{"compound": "TaPd2Zn", "space_group": "P4/mmm", "system": "(110)-oriented surface, 8.0 Å thin film", "method": "HSE06", "remark": "doubtful: it includes the strain energy of another functional's geometry", "surface energy [J/m²]": 1.96}